Computed values

Q: What does vdW-DF give for cubic Ag₃NbS₄ [P-43m]?
A: The B0 is 25 GPa.

Task: estimate the PBEsol result for trigonal Cs₂PuCl₆ [P-3m1] (+2.4% equibiaxial strain in (11-20), other strain components zero).
Answer: largest local spin magnetic moment μ_spin 3.959 Bohr magnetons, strain-induced change in total energy 2.967 meV per atom and average in-plane normal stress (+ tensile, − compressive) 0.569 GPa